DFT results

| crystal | symmetry | system | functional | remark | result |
|---|---|---|---|---|---|
| clean monoclinic HfO₂(1̄11) slab | - | O atom (bonded to Mo) of intact adsorbed MoOCl4, surface concentration Γ = 0.76 nm⁻² | HSE06 ΔSCF on r2SCAN+rVV10 geometries | not checked against measurements; less sure, as electrons probably drifted into a level that the hole pulls down | O 1s binding energy shift relative to O bonded to Mo in gas-phase MoOCl₄ -2.26 eV |
| beta-gallia | C2/m, No. 12 | mercury substitutional on gallium (Hg_{Ga}), charge -1, on the Ga site with 6 O at 1.94 to 2.07 Å, atom: O with 2 Ga at 1.80 Å and 1 Hg at 2.19 Å, 2.2 Å from the defect | PBEsol ΔSCF on r2SCAN geometries | such values missed their lab check | O 1s core-level shift relative to the same site in the perfect crystal -0.96 eV; ΔEB(O 1s) relative to the perfect-crystal O site average -0.85 eV |
| amorphous InZnO_x (In/Zn = 1/2) | - | O atom (neighbours Zn at 1.98 Å (which has 4 O), Zn at 2.05 Å (4 O), Zn at 2.09 Å (5 O), In at 2.33 Å (5 O)), sample 5, generated by quenching, no defect introduced | LAK ΔSCF on r2SCAN geometries | not checked against measurements; a learned potential made the glass | O 1s core-level shift (CLS) from the mean O binding energy in the pristine film -0.37 eV |
| amorphous Al₂O₃ film on amorphous InGa₃Zn₂O₈ | - | O atom (bonded to 3 Al at 1.74 to 1.89 Å; 2.5 Å from the defect's centre; 5.1 Å into the amorphous Al2O3 from the interface) at an O vacancy (charge 0; 5.2 Å into the amorphous Al2O3 from the interface) in a stack | r2SCAN ΔSCF on HSE06 geometries | atoms' shifts narrowly missed their lab check; one small model of the interface | ΔEB(O 1s) referenced to the average line position inside the a-Al₂O₃ layer without the defect -0.74 eV |